First-principles data

gaseous WOS2, name: oxodisulfidotungsten by binary-encounter-Bethe (BEB) theory on Hartree-Fock orbitals with an ωB97M-V threshold (remark: not checked against measurements; Hartree-Fock's electronic state may differ from DFT's) -> total ionisation cross section σ_ion for 70 eV electrons 12.7 Å², total ionisation cross section σ_ion for 100 eV electrons 12.2 Å², total ionisation cross section σ_ion for 200 eV electrons 9.48 Å², total ionisation cross section σ_ion for 500 eV electrons 5.51 Å², total ionisation cross section σ_ion for 1000 eV electrons 3.33 Å²
antipolar o-Hf0.5Zr0.5O2 (Pbca) with 6.25% Y cation substitution compensated by 1.56% vacancies on the O sublattice, Hf15Zr15Y2O63 SQS supercell, one configuration, matched to the polar phase's (001) plane at -2% biaxial strain, own lowest-energy orientation by DFT (PBEsol) (remark: not checked against measurements) -> pseudocubic short-axis length 4.949 Å, length of the middle pseudocubic axis 5.148 Å, longest pseudocubic lattice parameter 5.256 Å